Simulation summary

According to revPBE0, C2N4O4S3 [No. 15] has a calculated band gap of 3.37 eV.
At the EAM (force field) level, Co5Ni3Pd2 [No. 38] shows a bulk modulus of 168 GPa.